DFT results

| Crystal | Space group | Case | Functional | Remark | Result |
|---|---|---|---|---|---|
| alpha-quartz SiO2 | P3221 | Mg on Si's site next to interstitial H, charge 0, spin 1/2, about C1 symmetry, nucleus: O with 1 Si at 1.61 Å and 1 Mg at 1.89 Å, with the most spin | PBEsol on HSE06 geometries | - | isotropic ¹⁷O hyperfine coupling a -13.8 MHz; axial ¹⁷O hyperfine coupling b (A∥ = a + 2b) -61.2 MHz; quadrupole coupling eQVzz/h of ¹⁷O -5.74 MHz; net spin on the atom (in its Voronoi cell) 0.409 electrons |
| m-ZrO₂ | - | C_O–V_O complex, charge -1, spin 1/2, on the O site with 4 Zr at a mean 2.21 Å and the O site with 3 Zr at a mean 2.09 Å, about C1 symmetry, nucleus: O with 3 Zr at 2.04 to 2.16 Å, 3.79 Å from the atom with the most spin | DD-PBE0 on HSE06 geometries | - | isotropic ¹⁷O hyperfine coupling a -5.67 MHz; axial ¹⁷O hyperfine coupling b (A∥ = a + 2b) -1.60 MHz; quadrupole coupling eQVzz/h of ¹⁷O 0.90 MHz; net spin on the atom (in its Voronoi cell) 0.031 electrons |
| alpha-Al₂O₃ | - | P_Al, charge -3, spin 1/2, about C1 symmetry, nucleus: O with 3 Al at 1.82 to 1.87 Å and 1 P at 1.87 Å, 1.87 Å from the atom with the most spin | HSE06 hybrid DFT | this charge is never the stable one | isotropic ¹⁷O hyperfine coupling a -47.6 MHz; axial ¹⁷O hyperfine coupling b (A∥ = a + 2b) -11.2 MHz; quadrupole coupling eQVzz/h of ¹⁷O 1.53 MHz; field-gradient asymmetry η 0.83; net spin on the atom (in its Voronoi cell) 0.076 electrons; net s spin on the atom (in its PAW sphere) 0.005 electrons |
| monoclinic HfO₂ | - | Au_Hf, charge -2, spin 1/2, about C1 symmetry, nucleus: O with 3 Hf at 2.13 to 2.18 Å and 1 Au at 2.23 Å, 2.23 Å from the atom with the most spin | PBEsol on HSE06 geometries | - | isotropic ¹⁷O hyperfine coupling a -64.6 MHz; axial ¹⁷O hyperfine coupling b (A∥ = a + 2b) -20.0 MHz; quadrupole coupling eQVzz/h of ¹⁷O -2.60 MHz; net spin on the atom (in its Voronoi cell) 0.127 electrons |
| Si2N2O | Cmc21 | Zn on Si's site, charge -1, spin 1/2, about C1 symmetry, nucleus: O with 2 Si at 1.62 to 1.63 Å, 2.66 Å from the atom with the most spin | HSE06 hybrid DFT | - | isotropic ¹⁷O hyperfine coupling a -10.1 MHz; axial ¹⁷O hyperfine coupling b (A∥ = a + 2b) -3.39 MHz; quadrupole coupling eQVzz/h of ¹⁷O -5.23 MHz; field-gradient asymmetry η 0.17; net spin on the atom (in its Voronoi cell) 0.018 electrons; net s spin on the atom (in its PAW sphere) 0.001 electrons |
| HfSiO4 | I41/amd | vacancy of Hf next to a vacancy of O, charge -3, spin 1/2, about Cs symmetry, nucleus: O with 1 Si at 1.63 Å and 2 Hf at 2.12 to 2.29 Å, 3.31 Å from the atom with the most spin, mean of 2 alike | PBEsol on HSE06 geometries | - | isotropic ¹⁷O hyperfine coupling a -2.45 MHz; axial ¹⁷O hyperfine coupling b (A∥ = a + 2b) -1.30 MHz; net spin on the atom (in its Voronoi cell) 0.016 electrons |
| InGaZnO4 | P2/m | Mn on Ga's site, Ga and Zn ordered in rows, charge +2, spin 1, about Cs symmetry, nucleus: O with 1 Mn at 1.82 Å and 3 In at 2.27 to 2.34 Å, 1.82 Å from the atom with the most spin | r²SCAN on HSE06 geometries | in a test radical the isotropic part was over 25% off the all-electron value | isotropic ¹⁷O hyperfine coupling a -2.77 MHz; axial ¹⁷O hyperfine coupling b (A∥ = a + 2b) 3.30 MHz |
| HfZrO₄ | Pc | Ti_Hf, polar orthorhombic phase, Hf and Zr in alternate (001) planes, charge +2, spin 1, about C1 symmetry, nucleus: O with 2 Zr at 2.19 to 2.31 Å, 1 Ti at 2.21 Å and 1 O at 2.49 Å, with the most spin | HSE06 hybrid DFT | a lower, rearranged state exists | isotropic ¹⁷O hyperfine coupling a -23.8 MHz; axial ¹⁷O hyperfine coupling b (A∥ = a + 2b) -63.2 MHz; quadrupole coupling eQVzz/h of ¹⁷O -14.1 MHz; field-gradient asymmetry η 0.13; net spin on the atom (in its Voronoi cell) 0.853 electrons; net s spin on the atom (in its PAW sphere) 0.012 electrons |
| monoclinic Ga₂O₃ | - | Zn_Ga, charge +1, spin 1, on the Ga site with 4 O at a mean 1.84 Å, about Cs symmetry, nucleus: O with 2 Ga at 1.91 to 2.04 Å and 1 Zn at 2.01 Å, with the most spin, mean of 2 alike | PBEsol on HSE06 geometries | - | isotropic ¹⁷O hyperfine coupling a -18.8 MHz; axial ¹⁷O hyperfine coupling b (A∥ = a + 2b) -40.9 MHz; quadrupole coupling eQVzz/h of ¹⁷O -5.15 MHz; net spin on the atom (in its Voronoi cell) 0.530 electrons |
| c-In₂O₃ | - | Ca_In, charge +1, spin 1, on the In site with 6 O at a mean 2.18 Å, about Ci symmetry, nucleus: O with 4 In at 2.14 to 2.32 Å, 2.68 Å from the atom with the most spin, mean of 2 alike | HSE06 hybrid DFT | a lower, rearranged state exists | isotropic ¹⁷O hyperfine coupling a -7.87 MHz; axial ¹⁷O hyperfine coupling b (A∥ = a + 2b) -10.3 MHz; quadrupole coupling eQVzz/h of ¹⁷O -1.85 MHz; field-gradient asymmetry η 0.40; net spin on the atom (in its Voronoi cell) 0.119 electrons; net s spin on the atom (in its PAW sphere) 0.003 electrons |
| wurtzite ZnO | P63mc | Cr on Zn's site, charge +2, spin 1, about C3v symmetry, nucleus: O with 4 Zn at 1.94 to 1.99 Å, 3.79 Å from the atom with the most spin, mean of 6 alike | r²SCAN on HSE06 geometries | in a test radical the isotropic part was over 25% off the all-electron value | isotropic ¹⁷O hyperfine coupling a -0.72 MHz; axial ¹⁷O hyperfine coupling b (A∥ = a + 2b) -0.20 MHz |
| antiferrodistortive SrTiO₃ | - | V_Sr, charge -1, spin 1/2, about C1 symmetry, nucleus: O with 2 Ti at 1.88 to 2.07 Å and 2 Sr at 2.65 to 2.71 Å, 2.74 Å from the atom with the most spin, mean of 2 alike | r²SCAN on HSE06 geometries | this charge is never the stable one; some of the distortion may be the host's own; in a test radical the isotropic part was over 25% off the all-electron value | isotropic ¹⁷O hyperfine coupling a -5.21 MHz; axial ¹⁷O hyperfine coupling b (A∥ = a + 2b) -5.91 MHz |
| rutile (TiO₂) | - | Cu_Ti, charge 0, spin 3/2, about C1 symmetry, nucleus: O with 1 Cu at 1.97 Å and 2 Ti at 2.14 to 2.17 Å, 1.97 Å from the atom with the most spin | PBEsol on HSE06 geometries | a lower, rearranged state exists | isotropic ¹⁷O hyperfine coupling a -17.3 MHz; axial ¹⁷O hyperfine coupling b (A∥ = a + 2b) -18.9 MHz; quadrupole coupling eQVzz/h of ¹⁷O -4.37 MHz; net spin on the atom (in its Voronoi cell) 0.757 electrons |